Task: estimate the r²SCAN result for a Zn atom (bonded to 4 O; 2.92 Å from the defect) at interstitial H (charge +1; as a hydroxyl; nearest metals Zn at 2.3 Å, Zn at 2.3 Å, Zn at 2.7 Å, Zn at 2.7 Å and Ga at 2.8 Å) in amorphous phase of In-Ga-Zn-O with 2:1:3 cation stoichiometry (remark: such values missed their lab check; a learned potential made the glass).
Answer: ⁶⁷Zn NQCC (C_Q) -17.6 MHz and η (EFG) 0.60